Q: What does r2SCAN meta-GGA give for the (101) surface of TbRh2Si2 (space group I4/mmm, No. 139) (a half-occupied layer of Tb termination above Rh)?
A: The surface energy is 2.11 J/m².